With hybrid DFT (HSE06), we obtain for VGeO4 (No. 82) a magnetization M of 0.2 μ_B/atom.
Calculations on Fe2CoPtNi2 (P4mm) with mTASK yield a magnetization M of 1.7 μ_B/atom.